When aqueous [Zn(HO2)3(H2O)2]⁻ (trigonal bipyramidal, singlet, ligand bound by 3 O, protonated at O ×3; ligand, in any protonation state: peroxide) is calculated with B3LYP-D4/C-PCM with no outer waters, the Zn–O(ligand) distance is 2.003 Å, the shortest zinc–water bond length is 2.229 Å and the longest Zn–O(aqua) distance is 2.240 Å.